Calculated properties

Q: What does DFT-PBEsol give for Ca_Y in YRhPtSi2 (space group Cmme) (on 1 of 6 sublattice sites)?
A: The energy of substitution is 0.83 eV.

Task: estimate the r2SCAN+rVV10 result for the (100) face of SrZn2Sn2 (space group P2_1/m) (slab thickness = 4.7 Å).
Answer: specific surface energy 0.78 J/m^2

Task: estimate the hybrid DFT (HSE06) result for ZrSi2C3 (space group Pmm2).
Answer: computed widest gap in the density of states around E_F 0.850 eV and computed electronic gap between occupied and empty levels 0.850 eV

Q: What does PET-OMat-S (machine-learned potential) give for TlCoBiCl6 (space group P312)?
A: The Voigt–Reuss–Hill shear modulus is 6.08 GPa, the VRH Young's modulus is 16.22 GPa, the single-crystal elastic constant C11 is 34.91 GPa, the single-crystal elastic constant C12 is 19.87 GPa, the single-crystal elastic constant C13 is 11.27 GPa and the single-crystal elastic constant C33 is 14.32 GPa.

Task: estimate the HISS result for Nb2MoN3 (space group P-6m2).
Answer: DOS within ~0.4 eV of E_F 0.302 states/eV per atom

Q: What does hybrid DFT (HSE06) give for O substituting for N in P4N3Cl11 (space group R3) (1 in 6) (remark: doubtful: it relaxed to a cell whose proportions differ from the given one's by over 8%)?
A: The energy of substitution is -0.95 eV.

Q: What does DFT (r2SCAN) give for the (010) face of La2PtCuGe4 (space group Amm2) (slab thickness = 8.7 Å)?
A: The DOS within ~0.2 eV of E_F is 0.471 states/eV per atom.

Q: What does DFT (LDA) give for Bi_Te (site 1 of 2) in Y4SiGeTe2 (space group P2/m) (on 1 of 8 sublattice sites)?
A: The DOS within ~0.4 eV of E_F is 0.345 states/eV per atom.

Q: What does DFT-PBEsol give for FeNi2 (space group P-3m1)?
A: The unit cell dimension a is 2.466 Å and the lattice parameter c is 6.062 Å.

Task: estimate the DFT-PBEsol result for Ti2Co (space group I4/mmm) (remark: doubtful: it relaxed to a cell whose proportions differ from the given one's by over 8%).
Answer: DOS within ~0.4 eV of E_F 1.021 states/eV per atom, spin polarization ratio near the Fermi energy 0.87 % and maximum atom-resolved spin moment 0.300 Bohr magnetons

Task: estimate the rev-vdW-DF2 result for NbSn2PtTe2Se6 (space group P-1).
Answer: mean atomic volume 25.9 Å^3/atom

Task: estimate the optB88-vdW result for a vanadium substitutional on tantalum in L12 TaRh3 (on 1 of 8 sublattice sites) (remark: doubtful: it includes the strain energy of another functional's geometry).
Answer: energy of substitution 1.02 eV